Simulation summary

- electron-induced cleavage of a free AlH2(OH) molecule into neutral AlH2, the OH⁺ fragment ion and 2 outgoing electrons: CCSD(T)//ωB97X-D3(BJ) (remark: not checked against measurements) thermochemical threshold energy at 0 K 18.51 eV
- C2F5⁻ + CH2OH⁺ ion-pair channel of gas-phase C2F5CH2OH under electron impact, parent molecule: 2,2,3,3,3-pentafluoro-1-propanol: ωB97M-V//ωB97X-D3(BJ) (remark: not checked against measurements) thermochemical threshold energy at 0 K 9.48 eV
- the gas-phase dissociative ionization e⁻ + SiHClBrI → SiClBrI⁺ + H + 2 e⁻: ωB97M-V//ωB97X-D3(BJ) (remark: not checked against measurements) thermochemical threshold energy at 0 K 11.20 eV
- gas-phase dissociative electron attachment e⁻ + Ir(C5Me5)(CO) → Ir(CO)⁻ + C5Me5: r2SCAN-D4//ωB97X-D3(BJ) (remark: not checked against measurements; a ground state's spin is unsure) thermochemical threshold energy at 0 K 2.05 eV
- appearance of Cl⁺ from gaseous TiF2Cl2 under electron impact (co-products: TiF2Cl + 2 e⁻): ωB97M-V//ωB97X-D3(BJ) (remark: not checked against measurements) thermochemical threshold energy at 0 K 16.75 eV
- gas-phase electron-impact dissociative ionization e + CH2FCH2F → CH2FCHF⁺ + H + 2e, parent molecule: 1,2-difluoroethane: r2SCAN-D4//ωB97X-D3(BJ) thermochemical threshold energy at 0 K 12.51 eV
- gas-phase dissociative ionization e⁻ + SnMe2I2 → SnMeI2 + CH3⁺ + 2 e⁻: B2GP-PLYP-D3(BJ)//ωB97X-D3(BJ) (remark: not checked against measurements) thermochemical threshold energy at 0 K 12.49 eV
- gas-phase ion-pair dissociation e⁻ + MnO3Cl → MnO2Cl⁺ + O⁻ + e⁻: PBE0-D3(BJ)//ωB97X-D3(BJ) (remark: not checked against measurements; the double hybrid and the other functionals disagree) thermochemical threshold energy at 0 K 12.32 eV
- dissociation of an isolated CF3NO molecule into CF2NO and F⁻ upon capture of a free electron, parent molecule: trifluoronitrosomethane: B2GP-PLYP-D3(BJ)//ωB97X-D3(BJ) (remark: not checked against measurements) thermochemical threshold energy at 0 K 0.86 eV
- gas-phase ion-pair dissociation e⁻ + MoCl2(NH2) → MoCl(NH2)⁺ + Cl⁻ + e⁻: CCSD(T)//ωB97X-D3(BJ) (remark: not checked against measurements) thermochemical threshold energy at 0 K 8.34 eV
- gas-phase ion-pair formation e⁻ + Ni(CO)(CNMe) → Ni(CNMe)⁻ + CO⁺ + e⁻, CNMe: methyl isocyanide: PBE0-D3(BJ)//ωB97X-D3(BJ) (remark: not checked against measurements; the double hybrid and the other functionals disagree) thermochemical threshold energy at 0 K 15.89 eV
- the gas-phase dissociative ionization e⁻ + CoCp(CO)(N2) → CoCp(N2) + CO⁺ + 2 e⁻: B2GP-PLYP-D3(BJ)//ωB97X-D3(BJ) (remark: not checked against measurements; a ground state's spin is unsure) thermochemical threshold energy at 0 K 16.01 eV